Compound, Space group, Functional, Remark, E_f [eV per atom]
Mo3Co3Ni2, Pmm2, DFT (r2SCAN), doubtful, 0.16